Rb3U2PuO9 (P3m1); r2SCAN+U; mean Bader basin volume (Rb) 22.3 Å³; mean Bader basin volume (U) 14.8 Å³; mean Bader basin volume (Pu) 16.2 Å³; mean Bader basin volume (O) 14.8 Å³
La2Cu4AgSn3 (P-4m2); r2SCAN; unscreened plasma energy of free electrons 4.06 eV; least unscreened plasma energy over polarisations 3.13 eV; lowest plasmon 12.69 eV; sunlight absorbed by an opaque piece 44 %; daylight through a 10 nm film 30 %; width of hyperbolic range 0.00 eV
C11H18N4S3 (P2_1); r2SCAN+rVV10; mean electron effective mass 3.50 m_e
Ba2(CN2)ICl (Cm); r2SCAN+rVV10; electron density of states mass 0.50 m_e; effective density of conduction states at 300 K 9e+18 per cm³; distance to the next conduction band 0.48 eV; hole mass 12 m_e; hole density of states mass 19 m_e; effective density of valence states at 300 K 2.1e+21 per cm³